monoclinic HgCd5O6 (space group C2/m, no. 12) was studied in r²SCAN, where its mean phonon frequency equals 215 cm-1, its Debye temperature of the mean phonon frequency equals 412 K, its widest phonon gap equals 0 cm-1, its zero point energy equals 40.0 meV/atom and its isochoric specific heat at 298 K equals 0.313 J/(g K).

Within r²SCAN, monoclinic Sr2NdBiO6 (space group P21/c, no. 14) is found to have a mean phonon frequency (Sr) of 128 cm-1, a mean phonon frequency (Nd) of 147 cm-1, a mean phonon frequency (Bi) of 163 cm-1 and a mean phonon frequency (O) of 359 cm-1.

rhombohedral NaInS2 (space group R-3m, no. 166) was studied in r²SCAN, where its mean phonon frequency (Na) equals 153 cm-1, its mean phonon frequency (In) equals 118 cm-1 and its mean phonon frequency (S) equals 222 cm-1.

Within r²SCAN, hexagonal CaLa4Si3O13 (space group P63, no. 173) is found to have a mean phonon frequency (Ca) of 212 cm-1, a mean phonon frequency (La) of 136 cm-1, a mean phonon frequency (Si) of 593 cm-1 and a mean phonon frequency (O) of 443 cm-1.

Within r²SCAN, rhombohedral YMg2Ni9 (space group R-3m, no. 166) is found to have a mean phonon frequency (Y) of 142 cm-1, a mean phonon frequency (Mg) of 233 cm-1 and a mean phonon frequency (Ni) of 195 cm-1.

Ba2ZrSnO6 (space group Fm-3m) was studied in r²SCAN, where its mean phonon frequency (Ba) equals 103 cm-1, its mean phonon frequency (Zr) equals 237 cm-1, its mean phonon frequency (Sn) equals 221 cm-1 and its mean phonon frequency (O) equals 380 cm-1.

Within r²SCAN, cubic TiCr2 (space group Fd-3m, no. 227) is found to have a mean phonon frequency (Ti) of 240 cm-1 and a mean phonon frequency (Cr) of 252 cm-1.

triclinic Na2HfSi2O7 (space group P-1, no. 2) was studied in r²SCAN, where its mean phonon frequency (Na) equals 169 cm-1, its mean phonon frequency (Hf) equals 163 cm-1, its mean phonon frequency (Si) equals 599 cm-1 and its mean phonon frequency (O) equals 489 cm-1.